Calculated properties

Formula; Symmetry; Method; Remark; Result
orthorhombic KAuNpTe3; No. 63; r²SCAN+rVV10; -; "a-axis hole mass mh,a 0.46 m_e; hole effective mass along the c axis 2.5 m_e"
tetragonal Rb2NaVOF5; No. 107; r²SCAN+U; -; net magnetic moment μ 0.1 μ_B/atom
Sr3Cr(BO3)3; R-3; r²SCAN+U; -; hole effective mass along the c axis 3.7 m_e
Ti2Pt2Cu2InAl; P-4m2; DFT-r2SCAN; -; volume per atom 15 Å³/atom
orthorhombic SrEuAl3O7; No. 35; DFT-r2SCAN; -; "average Bader charge of Sr 1.65 e; average Bader charge of Eu 2.15 e; average Bader charge of Al 2.55 e; average Bader charge of O -1.64 e"
orthorhombic CsDySiS4; No. 19; r²SCAN+rVV10; 4f levels left out; "pressure derivative of the band gap -33.4 meV/GPa; theoretical slope of Eg versus the natural logarithm of volume 0.95 eV; theoretical dE_g^dir/d ln V 1.00 eV; bulk modulus under hydrostatic loading 28.4 GPa"
orthorhombic Tl5AgBr2Cl4; No. 38; r²SCAN+rVV10; -; "average Bader charge of Tl 0.71 e; average Bader charge of Ag 0.56 e; average Bader charge of Br -0.67 e; average Bader charge of Cl -0.68 e"
CsTbTe4; P4/nbm; r²SCAN+rVV10; -; electron band mass 0.59 m_e
TaPd8; I4/mmm; DFT-r2SCAN; -; ΔEf -0.3 eV atom⁻¹
hexagonal Ti4AuGeC2; No. 187; DFT-r2SCAN; -; "average Bader charge of Ti 1.56 e; average Bader charge of Au -1.13 e; average Bader charge of Ge -1.02 e; average Bader charge of C -2.05 e"
CaMgAg4; P6/mmm; DFT-r2SCAN; -; "ε2 at 0.5 eV excluding the intraband (Drude) term 17; ε2 at 0.75 eV excluding the intraband (Drude) term 27; ε2 at 1 eV excluding the intraband (Drude) term 15; ε2 at 1.25 eV excluding the intraband (Drude) term 9.9; ε2 at 1.5 eV excluding the intraband (Drude) term 20; ε2 at 2 eV excluding the intraband (Drude) term 7.5"
tetragonal Cs3Te2OF10; No. 139; DFT-HSE06; -; largest sphere-integrated O moment magnitude 0.21 Bohr magnetons